Computed values

B2GP-PLYP-D3(BJ)//ωB97X-D3(BJ) predicts that the gas-phase ion-pair formation e⁻ + GaCpMe → GaCp⁺ + CH3⁻ + e⁻ (remark: not checked against measurements) has a thermochemical threshold at 0 K of 8.44 eV.

r2SCAN-D4//ωB97X-D3(BJ) predicts that the MoO2Br⁺ + Cl + 2e⁻ channel in electron ionization of gaseous MoO2ClBr (remark: not checked against measurements) has a thermochemical threshold at 0 K of 13.46 eV.

B2GP-PLYP-D3(BJ)//ωB97X-D3(BJ) predicts that the gas-phase dissociative electron attachment e⁻ + ZnMe(GeH3) → Zn(GeH3) + CH3⁻ (remark: not checked against measurements) has a thermochemical threshold at 0 K of 2.97 eV.

PBE0-D3(BJ)//ωB97X-D3(BJ) gives the gas-phase dissociative electron attachment e⁻ + AcOnBu → CH3C(O)OCH2⁻ + nPr (parent molecule: butyl acetate) (remark: not checked against measurements) a thermochemical threshold at 0 K of 3.21 eV.